DFT results

A Ga atom (bonded to 5 O; 3.74 Å from the defect) at interstitial H (charge -1; as a hydroxyl; nearest metals Zn at 2.4 Å, Ga at 2.5 Å, Ga at 2.5 Å, In at 2.7 Å and Zn at 3.2 Å) in InGaZnO<sub>4</sub> in the amorphous phase was studied in r2SCAN meta-GGA (remark: such values missed their lab check; a learned potential made the glass; metals trap two of the electrons, and in HSE06 such forms are almost never as stable as charge +1; includes a lasting rearrangement of the glass; the sign means little, as η is near 1), where its quadrupole coupling C_Q of ⁷¹Ga equals -12.2 MHz and its field-gradient asymmetry η equals 0.90.